Within BEEF-vdW, ScCo2CSi (space group Fmm2) is found to have a V/N of 11.3 Å³/atom.